{"compound": "Mg₃ICl₅", "space_group": "P31m, No. 157", "system": "2D form, 1L nanosheet", "method": "HSE06@PBE", "calculated minimum direct energy gap [eV]": 6.149}